Computed values

cubic RuSi (ruthenium monosilicide) (Pm-3m, #221), Pt_{Si} by r2SCAN (remark: not checked against measurements) -> formation energy relative to the most stable Pt site in the extreme Ru-rich limit, where a native defect has zero formation energy 1.84 eV, formation energy relative to the most stable Pt site in the extreme Si-rich limit, where a native defect has zero formation energy 3.31 eV, defect formation energy relative to the lowest-energy Pt site, with chemical potentials halfway between their extremes 2.57 eV